{"formula": "SnF(OH)⁻(g) → Sn(OH)(g) + F⁻(g)", "xc": "ωB97M-V//ωB97X-D3(BJ)", "remark": "not checked against measurements", "0 K dissociation energy [eV]": 2.74}
{"formula": "SiBr₄ on β-Si₃N₄(0001) with surface coverages of 6.0 NH₂/nm² and 6.0 NH/nm²", "case": "coverage 0.67 per nm², intact", "xc": "ωB97M-V//r2SCAN+rVV10", "remark": "not checked against measurements", "E_slab+ads − E_slab − E_ads,free [eV]": -0.48}
{"formula": "outward diffusion of H at the Rh(111) surface", "case": "the most weakly bound atom of an adsorbed layer of 14.2 H atoms/nm² (8 per cell), with the others left on the surface, from its most stable site up to 2.15 Å deep to that on the surface, no tunneling", "xc": "BEEF-vdW + harmonic transition-state theory on rescaled rev-vdW-DF2 geometries and vibrations", "remark": "not checked against measurements", "common logarithm of the first-order rate constant (s⁻¹) at 200 °C": 10.5, "common logarithm of the first-order rate constant (s⁻¹) at 300 °C": 10.9, "common logarithm of the first-order rate constant (s⁻¹) at 400 °C": 11.2}
{"formula": "InGaZnO4", "sg": "P2/m", "case": "Ga on Zn's site next to Mg on Zn's site, Ga and Zn ordered in rows, charge +1", "xc": "r2SCAN", "atoms-in-molecules (AIM) charge of one gallium atom 2.8 Å from the defect's center [e]": 1.91, "atoms-in-molecules (AIM) charge of one oxygen atom 3.4 Å from the defect's center [e]": -1.31, "q_Bader(O) for one atom 3.5 Å from the defect center (lower of 2 distinct values at this distance) [e]": -1.37, "partial charge q from Bader analysis of one O atom 3.5 Å away from the defect center, the higher in signed value of 2 types there [e]": -1.30, "mean Bader charge on 2 Zn atoms at 3.6 Å from the defect centre [e]": 1.33, "mean Bader charge on 2 Ga atoms at 4.3 Å from the defect centre [e]": 1.92}
{"formula": "InN", "sg": "P63mc", "case": "Be on In's site at the I2 stacking fault on (0001), charge -1", "xc": "HSE06 on r2SCAN geometries", "remark": "not checked against measurements", "dopant segregation energy at the site closest to the fault plane, taken from the side of the polar fault with the lower dopant energy, negative values meaning segregation is favored [eV]": 0.128, "minimum segregation energy over sites near the planar fault, for the side of the polar fault on which the defect has the lower energy, negative if bound to the fault [eV]": 0.010}
{"formula": "isolated Ge⁰–Sb⁰ atom pair", "case": "lowest electronic state found, relative to the separate atoms", "xc": "scalar-relativistic LDA", "remark": "not checked against measurements", "energy relative to the separated atoms at R = 1.3 Å [eV]": 43.88, "energy relative to the separated atoms at R = 1.4 Å [eV]": 27.50, "energy relative to the separated atoms at R = 1.5 Å [eV]": 16.62, "energy relative to the separated atoms at R = 1.6 Å [eV]": 9.302, "energy relative to the separated atoms at R = 1.8 Å [eV]": 1.105, "energy relative to the separated atoms at R = 2 Å [eV]": -2.353}
{"formula": "gas-phase dissociative electron attachment e⁻ + AlCl2(NEtMe) → AlCl(NEtMe) + Cl⁻", "xc": "ωB97M-V//ωB97X-D3(BJ)", "remark": "not checked against measurements", "thermochemical reaction threshold ΔE(0 K) [eV]": 1.62}
{"formula": "tetragonal LuOs₂Si₂", "sg": "I4/mmm", "case": "r2SCAN structure", "xc": "r2SCAN + Boltzmann transport with a constant mean free path", "remark": "this method missed its lab check", "apparent carrier concentration from the magnitude of the mean Hall coefficient at 295 K [×10²² cm⁻³]": 3.14, "Hall mobility per nanometre of carrier mean free path (T = 295 K) [cm²/Vs]": 1.67}